First-principles data

DFT (r2SCAN) run on PbFCl-type terbium oxide chloride (remark: 4f levels left out) finished: computed smallest valence-to-conduction band separation at the same k-point = 5.55 eV
hybrid DFT (HSE06) run on double perovskite CuCs2SbBr6 finished: computed smallest valence-to-conduction band separation at the same k-point = 2.40 eV, computed band gap including spin-orbit coupling = 1.10 eV, computed minimum vertical band gap in the presence of SOC = 2.35 eV
r²SCAN+rVV10 run on orthorhombic Ac2LiRbS4 (Cmcm, No. 63) finished: computed smallest valence-to-conduction band separation at the same k-point = 2.56 eV, computed band gap including spin-orbit coupling = 2.52 eV
hybrid DFT (HSE06) run on trigonal TcAgRbCl6 (P-31c, No. 163) finished: computed smallest valence-to-conduction band separation at the same k-point = 2.63 eV
hybrid DFT (HSE06) run on Rb2Zn(CO3)2 (C2/m) finished: computed smallest valence-to-conduction band separation at the same k-point = 4.95 eV, computed band gap including spin-orbit coupling = 4.82 eV
hybrid DFT (HSE06) run on monoclinic PuMn2Ac3N6 (C2/m, No. 12) finished: computed smallest valence-to-conduction band separation at the same k-point = 0.76 eV
GW (G0W0@r²SCAN) run on tetragonal GaZn2AgS4 (I-42m, No. 121) finished: computed smallest valence-to-conduction band separation at the same k-point = 2.93 eV, Z factor at the valence band edge = 0.77, spectral weight of the quasiparticle peak at the CBM = 0.81, computed band gap including spin-orbit coupling = 2.92 eV, computed minimum vertical band gap in the presence of SOC = 2.92 eV
hybrid DFT (HSE06) run on 6H-perovskite Ir2BiBa3O9 finished: computed smallest valence-to-conduction band separation at the same k-point = 0.90 eV